Within PBEsol on rescaled r2SCAN geometries, a substrate-free layer, 1.75 nm thick, parallel to the (110) plane of rhodium in Fm-3m, No. 225 (conduction along [001] at 300 K, 13 atomic planes thick) (remark: not checked against measurements; functionals differ widely on its moments) is found to have a ballistic conductance per unit width G/W of 32.3 G₀/nm, a ballistic Landauer conductance per cross-sectional area G/A of 1.44 ×10¹⁵ S/m², a Sharvin conductance per unit area relative to the bulk value of 0.602 and a bulk-normalized conductivity (CRTA, same τ as bulk) of 0.384. A free-standing 1.17 nm thick (110) film of Ta in Im-3m (5 atomic layers, with 6.5 N atoms/nm² adsorbed in an ordered layer on the top face, 300 K, current along [1-1-1]) was studied in RPBE on rescaled r2SCAN geometries (remark: not checked against measurements), where its ballistic conductance per unit width G/W equals 14.6 G₀/nm, its ballistic Landauer conductance per cross-sectional area G/A equals 0.961 ×10¹⁵ S/m², its Sharvin conductance per unit area relative to the bulk value equals 0.569, its bulk-normalized conductivity (CRTA, same τ as bulk) equals 0.334 and its fraction of the adsorbate-free film's ballistic conductance along the same lattice direction equals 0.786. Within r²SCAN, a substrate-free layer, 0.62 nm thick, parallel to the (111) plane of nickel disilicide in Fm-3m, No. 225 (6 atomic layers thick, terminated on each side by Si 0.78 Å above the next Ni plane before relaxation, ordered top-side Cl adsorption at 8×10¹⁴ atoms/cm², [1-21] transport at 300 K) (remark: not checked against measurements) is found to have a ballistic conductance per unit width at E − E_F = -0.2 eV of 7.16 G₀/nm, a ballistic conductance per unit width at E − E_F = -0.1 eV of 7.08 G₀/nm, a ballistic conductance per unit width at E − E_F = +0.1 eV of 3.74 G₀/nm and a ballistic conductance per unit width at E − E_F = +0.2 eV of 3.39 G₀/nm. A substrate-free layer, 0.41 nm thick, parallel to the (111) plane of copper in Fm-3m, No. 225 (conduction along [10-1] at 300 K, 2 atomic planes thick) was studied in r²SCAN (remark: not checked against measurements), where its ballistic conductance per unit width at E − E_F = -0.2 eV equals 6.37 G₀/nm, its ballistic conductance per unit width at E − E_F = -0.1 eV equals 6.82 G₀/nm, its ballistic conductance per unit width at E − E_F = +0.1 eV equals 7.10 G₀/nm and its ballistic conductance per unit width at E − E_F = +0.2 eV equals 7.36 G₀/nm. Within r²SCAN, a substrate-free layer, 4.04 nm thick, parallel to the (110) plane of tungsten in Im-3m, No. 229 (conduction along [1-1-1] at 300 K, 18 atomic planes thick) (remark: not checked against measurements) is found to have a ballistic conductance per unit width G/W of 46.0 G₀/nm, a ballistic Landauer conductance per cross-sectional area G/A of 0.883 ×10¹⁵ S/m², a Sharvin conductance per unit area relative to the bulk value of 1.06 and a bulk-normalized conductivity (CRTA, same τ as bulk) of 0.944. A substrate-free layer, 1.94 nm thick, parallel to the (100) plane of ruthenium aluminide in Pm-3m, No. 221 (thickness 13 atomic layers, two Al-terminated surfaces, T = 300 K, I ∥ [010]) was studied in PBEsol on rescaled r2SCAN geometries (remark: not checked against measurements), where its ballistic conductance per unit width G/W equals 25.4 G₀/nm, its ballistic Landauer conductance per cross-sectional area G/A equals 1.02 ×10¹⁵ S/m², its Sharvin conductance per unit area relative to the bulk value equals 0.796 and its bulk-normalized conductivity (CRTA, same τ as bulk) equals 0.751. Within PBEsol on rescaled r2SCAN geometries, a substrate-free layer, 1.07 nm thick, parallel to the (111) plane of nickel monoaluminide in Pm-3m, No. 221 (13 atomic layers thick, Al-terminated top and bottom, top side covered with 7.1 ordered Cl adatoms per nm², current in the [10-1] direction at 300 K) (remark: not checked against measurements) is found to have a ballistic conductance per unit width G/W of 9.45 G₀/nm, a ballistic Landauer conductance per cross-sectional area G/A of 0.682 ×10¹⁵ S/m², a Sharvin conductance per unit area relative to the bulk value of 0.661, a bulk-normalized conductivity (CRTA, same τ as bulk) of 0.511 and a fraction of the adsorbate-free film's ballistic conductance along the same lattice direction of 0.997. Within PBEsol + non-self-consistent spin-orbit coupling on rescaled r2SCAN geometries, a substrate-free layer, 0.7 nm thick, parallel to the (110) plane of niobium in Im-3m, No. 229 (conduction along [1-1-1] at 300 K, 3 atomic planes thick) (remark: not checked against measurements) is found to have a ballistic conductance per unit width at E − E_F = -0.2 eV of 13.6 G₀/nm, a ballistic conductance per unit width at E − E_F = -0.1 eV of 13.5 G₀/nm, a ballistic conductance per unit width at E − E_F = +0.1 eV of 13.5 G₀/nm and a ballistic conductance per unit width at E − E_F = +0.2 eV of 13.4 G₀/nm. A substrate-free layer, 1.33 nm thick, parallel to the (111) plane of iridium in Fm-3m, No. 225 (conduction along [1-21] at 300 K, 6 atomic planes thick) was studied in PBEsol + non-self-consistent spin-orbit coupling on rescaled r2SCAN geometries (remark: not checked against measurements), where its ballistic conductance per unit width at E − E_F = -0.2 eV equals 28.4 G₀/nm, its ballistic conductance per unit width at E − E_F = -0.1 eV equals 28.6 G₀/nm, its ballistic conductance per unit width at E − E_F = +0.1 eV equals 27.3 G₀/nm and its ballistic conductance per unit width at E − E_F = +0.2 eV equals 26.7 G₀/nm. Within r2SCAN on rescaled PBEsol geometries, a substrate-free layer, 0.71 nm thick, parallel to the (100) plane of cobalt aluminide in Pm-3m, No. 221 (thickness 5 atomic layers, two Al-terminated surfaces, T = 300 K, I ∥ [011]) (remark: not checked against measurements) is found to have a ballistic conductance per unit width G/W of 6.41 G₀/nm, a ballistic Landauer conductance per cross-sectional area G/A of 0.704 ×10¹⁵ S/m², a Sharvin conductance per unit area relative to the bulk value of 1.86, a bulk-normalized conductivity (CRTA, same τ as bulk) of 2.35 and a relative contribution of the majority spin channel to the total ballistic conductance of 85 %. A substrate-free layer, 0.46 nm thick, parallel to the (111) plane of trimolybdenum silicide in Pm-3n, No. 223 (thickness 7 atomic layers, two Si-terminated surfaces, T = 300 K, I ∥ [1-21]) was studied in PBEsol on rescaled r2SCAN geometries (remark: not checked against measurements), where its ballistic conductance per unit width G/W equals 1.85 G₀/nm, its ballistic Landauer conductance per cross-sectional area G/A equals 0.315 ×10¹⁵ S/m², its Sharvin conductance per unit area relative to the bulk value equals 0.403 and its bulk-normalized conductivity (CRTA, same τ as bulk) equals 0.0978. A free-standing 0.62 nm thick (100) film of Au in Fm-3m (3 atomic layers, 300 K, current along [001]) was studied in PBEsol on rescaled r2SCAN geometries (remark: not checked against measurements), where its ballistic conductance per unit width at E − E_F = -0.2 eV equals 7.50 G₀/nm, its ballistic conductance per unit width at E − E_F = -0.1 eV equals 7.68 G₀/nm, its ballistic conductance per unit width at E − E_F = +0.1 eV equals 7.91 G₀/nm and its ballistic conductance per unit width at E − E_F = +0.2 eV equals 8.10 G₀/nm. A substrate-free layer, 4.97 nm thick, parallel to the (0001) plane of osmium in P63/mmc, No. 194 (conduction along [1-100] at 300 K, 23 atomic planes thick) was studied in RPBE on rescaled r2SCAN geometries (remark: not checked against measurements), where its ballistic conductance per unit width G/W equals 76.0 G₀/nm, its ballistic Landauer conductance per cross-sectional area G/A equals 1.18 ×10¹⁵ S/m², its Sharvin conductance per unit area relative to the bulk value equals 1.05 and its bulk-normalized conductivity (CRTA, same τ as bulk) equals 0.972. Within RPBE on rescaled r2SCAN geometries, a substrate-free layer, 1.42 nm thick, parallel to the (111) plane of silver in Fm-3m, No. 225 (conduction along [1-21] at 300 K, 6 atomic planes thick) (remark: not checked against measurements) is found to have a ballistic conductance per unit width G/W of 15.5 G₀/nm, a ballistic Landauer conductance per cross-sectional area G/A of 0.826 ×10¹⁵ S/m², a Sharvin conductance per unit area relative to the bulk value of 0.996 and a bulk-normalized conductivity (CRTA, same τ as bulk) of 0.973. Within r²SCAN, a substrate-free layer, 1.02 nm thick, parallel to the (100) plane of ruthenium monosilicide in Pm-3m, No. 221 (thickness 7 atomic layers, two Si-terminated surfaces, T = 300 K, I ∥ [010]) (remark: not checked against measurements; magnetic here, unlike the bulk, perhaps spuriously; functionals differ widely on its moments) is found to have a ballistic conductance per unit width at E − E_F = -0.2 eV of 8.03 G₀/nm, a ballistic conductance per unit width at E − E_F = -0.1 eV of 7.38 G₀/nm, a ballistic conductance per unit width at E − E_F = +0.1 eV of 7.87 G₀/nm and a ballistic conductance per unit width at E − E_F = +0.2 eV of 8.58 G₀/nm. A substrate-free layer, 1.15 nm thick, parallel to the (111) plane of aluminum in Fm-3m, No. 225 (conduction along [10-1] at 300 K, 5 atomic planes thick) was studied in PBEsol on rescaled r2SCAN geometries (remark: not checked against measurements), where its ballistic conductance per unit width G/W equals 20.5 G₀/nm, its ballistic Landauer conductance per cross-sectional area G/A equals 1.37 ×10¹⁵ S/m², its Sharvin conductance per unit area relative to the bulk value equals 0.943 and its bulk-normalized conductivity (CRTA, same τ as bulk) equals 0.792. A free-standing 1.84 nm thick (111) film of CoSi2 in Fm-3m (18 atomic layers, both faces Si-terminated and cut 0.77 Å above the next Co layer, with 8.2 N atoms/nm² adsorbed in an ordered layer on the top face, 300 K, current along [1-21]) was studied in r²SCAN (remark: not checked against measurements; the adsorbed layer is unstable against desorbing as molecules), where its ballistic conductance per unit width at E − E_F = -0.2 eV equals 16.2 G₀/nm, its ballistic conductance per unit width at E − E_F = -0.1 eV equals 15.5 G₀/nm, its ballistic conductance per unit width at E − E_F = +0.1 eV equals 15.0 G₀/nm and its ballistic conductance per unit width at E − E_F = +0.2 eV equals 13.8 G₀/nm. Within PBEsol on rescaled r2SCAN geometries, a substrate-free layer, 3.02 nm thick, parallel to the (0001) plane of molybdenum phosphide in P-6m2, No. 187 (thickness 19 atomic layers, two P-terminated surfaces, T = 300 K, I ∥ [1-100]) (remark: not checked against measurements) is found to have a ballistic conductance per unit width G/W of 21.9 G₀/nm, a ballistic Landauer conductance per cross-sectional area G/A of 0.566 ×10¹⁵ S/m², a Sharvin conductance per unit area relative to the bulk value of 0.913 and a bulk-normalized conductivity (CRTA, same τ as bulk) of 0.679. A free-standing 1.46 nm thick (100) film of PtAl in P213 (12 atomic layers, both faces Al/Pt-terminated and cut 0.92 Å above the next Al/Pt layer, 300 K, current along the more conductive in-plane <100> axis) was studied in PBEsol on rescaled r2SCAN geometries (remark: not checked against measurements), where its ballistic conductance per unit width at E − E_F = -0.2 eV equals 4.93 G₀/nm, its ballistic conductance per unit width at E − E_F = -0.1 eV equals 5.48 G₀/nm, its ballistic conductance per unit width at E − E_F = +0.1 eV equals 5.52 G₀/nm and its ballistic conductance per unit width at E − E_F = +0.2 eV equals 6.44 G₀/nm. Within GGA-PBEsol, a substrate-free layer, 1.8 nm thick, parallel to the (110) plane of platinum in Fm-3m, No. 225 (conduction along [1-10] at 300 K, 13 atomic planes thick) (remark: not checked against measurements) is found to have a ballistic conductance per unit width at E − E_F = -0.2 eV of 41.3 G₀/nm, a ballistic conductance per unit width at E − E_F = -0.1 eV of 44.6 G₀/nm, a ballistic conductance per unit width at E − E_F = +0.1 eV of 38.4 G₀/nm and a ballistic conductance per unit width at E − E_F = +0.2 eV of 32.8 G₀/nm. Within RPBE on rescaled r2SCAN geometries, a substrate-free layer, 0.78 nm thick, parallel to the (001) plane of tungsten disilicide in I4/mmm, No. 139 (atomic layers: 6, termination: Si on W (both faces), unrelaxed first interlayer spacing: 1.29 Å, temperature: 300 K, current direction: [010]) (remark: not checked against measurements) is found to have a ballistic conductance per unit width G/W of 6.47 G₀/nm, a ballistic Landauer conductance per cross-sectional area G/A of 0.636 ×10¹⁵ S/m², a Sharvin conductance per unit area relative to the bulk value of 4.86 and a bulk-normalized conductivity (CRTA, same τ as bulk) of 2.72. Within r²SCAN, a substrate-free layer, 0.37 nm thick, parallel to the (101) plane of copper dialuminide in I4/mcm, No. 140 (atomic layers: 6, termination: Al on Cu (both faces), unrelaxed first interlayer spacing: 0.34 Å, temperature: 300 K, current direction: [1-1-1]) (remark: not checked against measurements) is found to have a ballistic conductance per unit width at E − E_F = -0.2 eV of 5.08 G₀/nm, a ballistic conductance per unit width at E − E_F = -0.1 eV of 4.56 G₀/nm, a ballistic conductance per unit width at E − E_F = +0.1 eV of 3.98 G₀/nm and a ballistic conductance per unit width at E − E_F = +0.2 eV of 3.71 G₀/nm. A free-standing 0.68 nm thick (110) film of MoSi2 in I4/mmm (3 atomic layers, with 5.6 N atoms/nm² adsorbed in an ordered layer on the top face, 300 K, current along [1-1-1]) was studied in PBEsol on rescaled r2SCAN geometries (remark: not checked against measurements), where its ballistic conductance per unit width G/W equals 4.00 G₀/nm, its ballistic Landauer conductance per cross-sectional area G/A equals 0.457 ×10¹⁵ S/m², its Sharvin conductance per unit area relative to the bulk value equals 2.94, its bulk-normalized conductivity (CRTA, same τ as bulk) equals 1.90 and its fraction of the adsorbate-free film's ballistic conductance along the same lattice direction equals 0.745. Within PBEsol + non-self-consistent spin-orbit coupling on rescaled r2SCAN geometries, a substrate-free layer, 0.72 nm thick, parallel to the (0001) plane of tantalum nitride in P-6m2, No. 187 (5 atomic layers thick, Ta-terminated top and bottom, top side covered with 6.7 ordered N adatoms per nm², current in the [11-20] direction at 300 K) (remark: not checked against measurements) is found to have a ballistic conductance per unit width at E − E_F = -0.2 eV of 8.13 G₀/nm, a ballistic conductance per unit width at E − E_F = -0.1 eV of 7.83 G₀/nm, a ballistic conductance per unit width at E − E_F = +0.1 eV of 6.93 G₀/nm and a ballistic conductance per unit width at E − E_F = +0.2 eV of 6.81 G₀/nm. A substrate-free layer, 1.71 nm thick, parallel to the (0001) plane of ruthenium in P63/mmc, No. 194 (8-atomic-layer slab, ordered F adsorption on the top side at a coverage of 7.9 × 10¹⁴ atoms/cm², conduction along [1-100] at 300 K) was studied in PBEsol on rescaled r2SCAN geometries (remark: not checked against measurements), where its ballistic conductance per unit width G/W equals 30.6 G₀/nm, its ballistic Landauer conductance per cross-sectional area G/A equals 1.40 ×10¹⁵ S/m², its Sharvin conductance per unit area relative to the bulk value equals 0.986, its bulk-normalized conductivity (CRTA, same τ as bulk) equals 0.775 and its fraction of the adsorbate-free film's ballistic conductance along the same lattice direction equals 0.916. Within PBEsol on rescaled r2SCAN geometries, a substrate-free layer, 0.9 nm thick, parallel to the (010) plane of platinum silicide in Pnma, No. 62 (conduction along [001] at 300 K, 5 atomic planes thick) (remark: not checked against measurements) is found to have a ballistic conductance per unit width G/W of 2.77 G₀/nm, a ballistic Landauer conductance per cross-sectional area G/A of 0.239 ×10¹⁵ S/m², a Sharvin conductance per unit area relative to the bulk value of 0.601 and a bulk-normalized conductivity (CRTA, same τ as bulk) of 0.302. A substrate-free layer, 0.47 nm thick, parallel to the (100) plane of molybdenum in Im-3m, No. 229 (conduction along [001] at 300 K, 3 atomic planes thick) was studied in RPBE on rescaled r2SCAN geometries (remark: not checked against measurements), where its ballistic conductance per unit width G/W equals 8.92 G₀/nm, its ballistic Landauer conductance per cross-sectional area G/A equals 1.45 ×10¹⁵ S/m², its Sharvin conductance per unit area relative to the bulk value equals 1.16, its bulk-normalized conductivity (CRTA, same τ as bulk) equals 0.756 and its relative contribution of the majority spin channel to the total ballistic conductance equals 63 %. Within RPBE on rescaled r2SCAN geometries, a free-standing 0.37 nm thick (10-10) film of NbSi2 in P6222 (5 atomic layers, both faces Si-terminated and cut 0.66 Å above the next Si layer, 300 K, current along [0001]) (remark: not checked against measurements; very sensitive to the Fermi level) is found to have a ballistic conductance per unit width G/W of 1.55 G₀/nm, a ballistic Landauer conductance per cross-sectional area G/A of 0.323 ×10¹⁵ S/m², a Sharvin conductance per unit area relative to the bulk value of 0.949 and a bulk-normalized conductivity (CRTA, same τ as bulk) of 0.755. Within r²SCAN, a substrate-free layer, 0.66 nm thick, parallel to the (100) plane of cobalt monosilicide in P213, No. 198 (thickness: 12 atomic layers, both terminations: Co/Si, cut 0.87 Å above the next Co/Si layer, top-face adsorbate: F (ordered, 5.2 atoms/nm²), T: 300 K, current: in-plane <100> axis of higher conductance) (remark: not checked against measurements; magnetic here, unlike the bulk, perhaps spuriously; functionals differ widely on its moments) is found to have a ballistic conductance per unit width G/W of 2.75 G₀/nm, a ballistic Landauer conductance per cross-sectional area G/A of 0.324 ×10¹⁵ S/m², a Sharvin conductance per unit area relative to the bulk value of 4.94, a bulk-normalized conductivity (CRTA, same τ as bulk) of 7.40, a relative contribution of the majority spin channel to the total ballistic conductance of 74 % and a fraction of the adsorbate-free film's ballistic conductance along the same lattice direction of 0.798. A substrate-free layer, 1.83 nm thick, parallel to the (111) plane of titanium nitride in Fm-3m, No. 225 (thickness 15 atomic layers, two Ti-terminated surfaces, T = 300 K, I ∥ [10-1]) was studied in PBEsol on rescaled r2SCAN geometries (remark: not checked against measurements), where its ballistic conductance per unit width at E − E_F = -0.2 eV equals 15.6 G₀/nm, its ballistic conductance per unit width at E − E_F = -0.1 eV equals 15.1 G₀/nm, its ballistic conductance per unit width at E − E_F = +0.1 eV equals 16.3 G₀/nm and its ballistic conductance per unit width at E − E_F = +0.2 eV equals 16.6 G₀/nm. A substrate-free layer, 0.73 nm thick, parallel to the (110) plane of cobalt in Fm-3m, No. 225 (conduction along [001] at 300 K, 6 atomic planes thick) was studied in GGA-PBEsol (remark: not checked against measurements), where its ballistic conductance per unit width G/W equals 12.9 G₀/nm, its ballistic Landauer conductance per cross-sectional area G/A equals 1.36 ×10¹⁵ S/m², its Sharvin conductance per unit area relative to the bulk value equals 0.782, its bulk-normalized conductivity (CRTA, same τ as bulk) equals 0.752 and its relative contribution of the majority spin channel to the total ballistic conductance equals 34 %.